First-principles data

According to optB88-vdW//rev-vdW-DF2, CF2O_ads on rhodium (100) (remark: the same calculation in rev-vdW-DF2 missed its lab check; some starts fell apart, so it may be short-lived) has an adsorption energy (negative if bound) of -0.80 eV and a formation energy (against H2O(g), CH4(g), HF(g) and H2(g)) of 1.88 eV.
According to optB88-vdW//rev-vdW-DF2, H2 on PF3/Ru(0001) at a precoverage of 2.9 PF3/nm² (in-plane cell area 1.02 nm²) (remark: the same calculation in rev-vdW-DF2 missed its lab check on clean surfaces) has an adsorption energy (negative if bound) of -0.46 eV.